First-principles data

a free-standing (010) film of 6 cation layers cut from monoclinic (P21/c) HfO2, with 2 NH3 taken up on each face per 26 Å² cell by r²SCAN+rVV10 (remark: not checked against measurements) -> average metal–oxygen bond distance for surface O bonded to 3 cations 2.12 Å, average Bader charge on surface O atoms bonded to 3 cations -1.32 e, mean surface M–(μ_2-OH) distance 2.18 Å, mean net Bader charge of OH bridging 2 cations at the surface -0.72 e